Compound, Symmetry, Functional, Remark, Result
ThSe₂(101) (Pnma)/Cu₂O(110) (Pn3̄m) heterojunction, -, r²SCAN+rVV10 with HSE06 band edges, -, valence-band offset (ThSe₂ minus Cu₂O) -0.128 eV; conduction-band offset (ThSe₂ minus Cu₂O) -1.03 eV
Cmcm InPO4(011) on C2/c Y2MoO6(100), -, r²SCAN+rVV10, -, work per unit area to separate the interface into two free surfaces 1.21 J/m2; shortest interatomic distance across the interface 1.96 angstrom; potential step due to the interface dipole 1.40 eV
TiSi₂(111) (Fddd)/HfO₂(111̄) (P2₁/c) stack, -, r²SCAN+rVV10, this method failed a lab check: work of separation, work per unit area to separate the interface into two free surfaces 0.900 J/m2
β-Ga1.25Al0.75O3/β-AlGaO3 heterostructure (substrate: β-Ga1.25Al0.75O3(010)), -, a dielectric-dependent hybrid with spin–orbit coupling, this method failed a lab check: barrier for holes, valence-band offset (β-Ga1.25Al0.75O3 minus β-AlGaO3) 0.0294 eV
Fm-3m SnF3(100) on F-43m InP(110), -, r²SCAN+rVV10 with HSE06 band edges, -, valence-band offset (SnF₃ minus InP) -2.17 eV; conduction-band offset (SnF₃ minus InP) 0.418 eV
"Pm-3m RbCaF3(100) on P42/mnm NiF2(110), fit 2", -, r²SCAN+rVV10, -, work per unit area to separate the interface into two free surfaces 1.14 J/m2; shortest interatomic distance across the interface 1.98 angstrom; potential step due to the interface dipole -2.61 eV
CaI2 on MoS2, -, HSE06 with r²SCAN's spin-orbit shift, -, computed band gap of MoS₂ 2.07 eV; computed band gap of CaI₂ 4.65 eV
Al(100) (Fm3̄m)/Zr₃Si(100) (P4₂/n) stack, -, r²SCAN+rVV10, -, work per unit area to separate the interface into two free surfaces 3.23 J/m2; shortest interatomic distance across the interface 2.57 angstrom; work function difference (Al minus Zr₃Si) 0.664 eV
Pt(111) (Fm3̄m)/Ti₉Se₂(010) (Pbam) stack, -, r²SCAN+rVV10, -, work per unit area to separate the interface into two free surfaces 3.97 J/m2; shortest interatomic distance across the interface 2.46 angstrom; work function difference (Pt minus Ti₉Se₂) 1.72 eV
CaHg₃, P6₃/mmc, r²SCAN, -, energy liberated by reaction with solid Al 0.00 eV per Al atom; first-step mass gain due to Al uptake 0.0 %
Ta on BeTe(110), -, r²SCAN with HSE06 band edges, this method failed a lab check: a barrier's change between two contacts on one III–V crystal; this method failed a lab check: a barrier's change between two nitrides or other such compounds on Si or Ge, n-type SBH 1.13 eV; p-type SBH 1.28 eV
IrTe₂/ML HfS₂, -, r²SCAN+rVV10 with HSE06 band edges, "this method failed a lab check: a barrier's change between two contacts, against spectra", n-type SBH 0.299 eV; p-type SBH 1.75 eV
Sc5GaTe4, R-3m, r²SCAN+rVV10, -, rigidity modulus 33 GPa; Young's modulus 84 GPa
I4/mmm TiAl3(101) on Immm K2PtS2(011), -, r²SCAN+rVV10, -, shortest interatomic distance across the interface 2.39 angstrom; potential step due to the interface dipole 2.76 eV
Mn₄Al₁₁, P1̄, r²SCAN, -, compression modulus 92 GPa
HoN(100) (Fm3̄m)/SrZrO₃(110) (Pm3̄m) stack, -, r²SCAN+rVV10, -, work per unit area to separate the interface into two free surfaces 1.52 J/m2; shortest interatomic distance across the interface 2.14 angstrom; potential step due to the interface dipole -0.689 eV
amorphous SiO₂–HfO₂ dielectric stack incorporating a layer of B–Th–O with cation fractions of 75% B and 25% Th, -, r²SCAN, a learned potential made the glass, V_th shift -0.295 V; thickness increment Δt 2.44 angstrom; energy difference ΔE per cation relative to the parent oxide crystal 0.178 eV
P63/mmc VP(10-10) on P63mc CdS(11-20), -, r²SCAN+rVV10 with HSE06 band edges, this method failed a lab check: a barrier's change between two metals on one substrate, n-type SBH 0.534 eV; p-type SBH 1.66 eV
Pbca HfO2(010) on R-3c TeO3(01-12), -, r²SCAN+rVV10 with HSE06 band edges, -, valence-band offset (HfO₂ minus TeO₃) 1.16 eV; conduction-band offset (HfO₂ minus TeO₃) 4.03 eV
PdGa(100) (P2₁3)/TaN(100) (Fm3̄m) stack, -, r²SCAN+rVV10, -, work per unit area to separate the interface into two free surfaces 1.67 J/m2; shortest interatomic distance across the interface 2.33 angstrom; work function difference (PdGa minus TaN) 1.41 eV
"WN(101̄0) (P6̄m2)/Hf₂Si(211) (I4/mcm) stack, fit 3", -, r²SCAN+rVV10, -, work per unit area to separate the interface into two free surfaces 3.68 J/m2; shortest interatomic distance across the interface 1.80 angstrom; work function difference (WN minus Hf₂Si) 0.899 eV
La2O, P4/mmm, r²SCAN, -, density ρ 7.05 g/cm³; ΔE vs. competing phases 40 meV per atom; atomization energy per atom 5.57 eV atom⁻¹; D(E_F) 0.99 per eV per atom
P-3m1 BaMg2Sb2(10-11) on P42/mnm TiO2(100), -, r²SCAN+rVV10, -, work per unit area to separate the interface into two free surfaces 0.744 J/m2; shortest interatomic distance across the interface 1.99 angstrom; potential step due to the interface dipole -1.55 eV
Mo(110) on top of SrO-terminated SrTiO₃(001), -, r²SCAN+rVV10, this method failed a lab check: a work of adhesion's change between two substrates, reversible work per unit area to separate the interface into two free surfaces 1.04 J/m2; adhesion energy W_ad (capped at twice the metal's surface energy) 1.04 J/m2; contact angle 134 degrees
Sn3Sc on amorphous Al2O3, -, r²SCAN with HSE06 band edges, a learned potential made the glass; doubtful, p-type SBH 4.50 eV
"Fm-3m CaTe(100) on I-42d SiO2(001), fit 2", -, r²SCAN+rVV10 with HSE06 band edges, -, valence-band offset (CaTe minus SiO₂) 4.93 eV; conduction-band offset (CaTe minus SiO₂) -0.877 eV
Tl(0001) on top of YPO₄(100), -, r²SCAN+rVV10 with HSE06 band edges, -, n-type SBH 3.04 eV
TiAl₃(112) (I4/mmm) contact to CuBS₂(101) (I4̄2d), -, r²SCAN+rVV10 with HSE06 band edges, this method failed a lab check: a barrier's change between two metals on one substrate, n-type SBH 1.54 eV; p-type SBH 1.19 eV
Sb₂Se₃(100) (Pnma)/AlP(100) (F4̄3m) stack, -, r²SCAN+rVV10, -, work per unit area to separate the interface into two free surfaces 0.497 J/m2; shortest interatomic distance across the interface 2.54 angstrom; potential step due to the interface dipole -0.317 eV
W₂C(101) (Pbcn)/Pb₃O₄(110) (Pbam) stack, -, r²SCAN+rVV10, -, shortest interatomic distance across the interface 1.80 angstrom; potential step due to the interface dipole 0.149 eV
"InP(110) (F4̄3m)/Ba₂ZnO₃(001) (C2/c) heterojunction, fit 3", -, r²SCAN+rVV10 with HSE06 band edges, -, valence-band offset (InP minus Ba₂ZnO₃) 1.46 eV; conduction-band offset (InP minus Ba₂ZnO₃) -1.63 eV
XeF₄(102̄) (P2₁/c)/SnO₂(100) (P4₂/mnm) stack, -, r²SCAN+rVV10, -, work per unit area to separate the interface into two free surfaces 1.04 J/m2; shortest interatomic distance across the interface 1.93 angstrom; potential step due to the interface dipole 0.198 eV